Formula & Case & Method & Remark & Thermochemical threshold energy at 0 K [eV] \\
\hline
the gas-phase dissociative electron attachment e⁻ + AlH(NiPr2) → AlH⁻ + NiPr2 & - & PBE0-D3(BJ)//ωB97X-D3(BJ) & not checked against measurements & 2.13 \\
dissociative electron capture by gaseous GaCl₂(OSiH₃) to form the GaCl₂⁻ anion and neutral SiH₃O & - & r²SCAN-D4//ωB97X-D3(BJ) & not checked against measurements & 1.22 \\
dipolar dissociation (DD) channel e⁻ + AlHF₂ → H⁻ + [AlF₂]⁺ + e⁻ (gas phase) & - & CCSD(T)//ωB97X-D3(BJ) & not checked against measurements & 11.58 \\
gas-phase ion-pair formation e⁻ + InH3(NHMe2) → InH2(NHMe2)⁺ + H⁻ + e⁻ & - & ωB97M-V//ωB97X-D3(BJ) & not checked against measurements & 7.88 \\
gas-phase dissociative ionization e⁻ + GeCl2(OEt) → GeCl2⁺ + OEt + 2 e⁻ & - & r²SCAN-D4//ωB97X-D3(BJ) & not checked against measurements; a structure keeps a stray imaginary mode & 11.69 \\
gas-phase dissociative ionization e⁻ + Rh(Me-amd)(cod) → Rh(cod)⁺ + Me-amd + 2 e⁻ & Me-amd: N,N'-dimethylacetamidinato, cod: 1,5-cyclooctadiene & PBE0-D3(BJ)//ωB97X-D3(BJ) & not checked against measurements & 9.64 \\
the gas-phase dissociative ionization e⁻ + SiMe(SH) → SiMe + SH⁺ + 2 e⁻ & - & r²SCAN-D4//ωB97X-D3(BJ) & not checked against measurements & 14.12 \\
electron-impact dissociative attachment of RuHCl gas forming RuH and Cl⁻ & - & r²SCAN-D4//ωB97X-D3(BJ) & not checked against measurements; a ground state's spin is unsure & 0.06 \\